Sr$_{6}$GeO$_{8}$ (#225) was studied in DFT (PBEsol), where its compression modulus equals 96 GPa.
Within DFT (PBEsol), InCu$_{4}$Mg (#216) is found to have a formation energy per atom of -0.12 eV/atom.
Within DFT (r2SCAN), Ga$_{2}$Na$_{2}$OSe$_{3}$ (#5) is found to have a hole eff. mass (directional harmonic avg.) of 1.330 mₑ.
BaCaCdS3 (Cmcm) was studied in r2SCAN0, where its calculated minimum direct band gap equals 4.370 eV.